DFT results

GaAlCu2Se4 (I-4, tetragonal) by r²SCAN => E_mix (ref. CuAlSe2 and CuGaSe2, both I-42d) 1.247 meV atom⁻¹